DFT results

MgCd3Hg2Zn2Te8 (C2); PBE; electron effective mass: 0.05 m_e
barium germanate (P6_3/mmc); PBEsol; electron effective mass: 0.35 m_e
InGaP2N4O2 (P1); PBEsol; electron effective mass: 0.52 m_e
Hf4Ni4SiGe3 (P-43m); PBE; electron effective mass: 0.63 m_e
In3GaAlSb5 (Pm); r²SCAN+D3(BJ) (remark: doubtful: the gap is so narrow that the bands may be inverted); electron effective mass: 0.02 m_e
hexagonal molybdenum ditelluride; LDA; electron effective mass: 0.50 m_e
Na2Li2Ta3NbO12 (R3); PBEsol (remark: doubtful); electron effective mass: 1.01 m_e
InGa4AsP4 (I-4); PBE; electron effective mass: 0.09 m_e
ordered In0.5Ga0.5Se (P-3m1), two-dimensional crystal, 2 layers; PBE+D3(BJ); electron effective mass: 0.15 m_e
Cs2KScH6 (Fm-3m); AM05; electron effective mass: 0.81 m_e
ZrSn2S3Se3 (Cm); r²SCAN+D3(BJ); electron effective mass: 0.76 m_e
Pb4S2SeTe (R3m); PBE (remark: doubtful); electron effective mass: 0.15 m_e
Ge2SSe (P21/m); rev-vdW-DF2; electron effective mass: 0.25 m_e
Co5ZnO8 (F-43m); RPBE; electron effective mass: 0.52 m_e
In2Sc4AlN7 (Imm2); PBE; electron effective mass: 0.34 m_e
AgCu3O2 (Cmce); PBEsol; electron effective mass: 0.89 m_e